Q: What does r²SCAN give for HoGaAl (space group P-6m2)?
A: The density is 7.20 g/cm³, the energy above competing phases is 19 meV/atom and the states at Fermi level is 0.34 per eV per atom.